## Ba2ZnHgO4 in P2/m, 1/1 SL
r²SCAN results
remark: doubtful: two programs disagree under PBEsol
average distance between Hg and its 2 nearest neighbours: 1.971 Å